First-principles data

SiH3Cl adsorbed on NiSi(111) exposing both Ni and Si atoms by rev-vdW-DF2 => longest Si-H bond length in the adsorbate 1.50 Å, silicon–chlorine bond length in the adsorbate 2.07 Å